Simulation summary

Within WC, tetragonal IrCo₂Ni (space group P4/mmm, No. 123) (external pressure of 8 GPa) is found to have a theoretical band gap of 0.00 eV.

monoclinic Si₃GeO₈ (space group C2, No. 5) was studied in HSE06, where its theoretical band gap equals 6.74 eV.

Within PBEsol, trigonal Mg₅ZnO₆ (space group P31m, No. 157) (+2% (101̄0) biaxial strain) is found to have a theoretical band gap of 2.83 eV.

Within HSEsol, Cd3MgS3Se (space group R3m) is found to have a theoretical band gap of 2.37 eV.

CrBO3 (space group R-3c) (spins ferromagnetic) was studied in PBEsol, where its theoretical band gap equals 1.33 eV.

rhombohedral CaBi₂SnO₆ (space group R3̄, No. 148) (-0.75% (0001) biaxial strain) was studied in HSE06, where its theoretical band gap equals 3.90 eV.

Within PBE, monoclinic Ta₃Mo₂CrN₆ (space group C2/m, No. 12) (ε_biax = -2.25% in the (001) plane, all other strains zero) is found to have a theoretical band gap of 0.00 eV.

Within GW (G0W0 from LDA), tetragonal LiBeP (space group P4/nmm, No. 129) (+0.5% (001) biaxial strain) is found to have a theoretical band gap of 2.06 eV.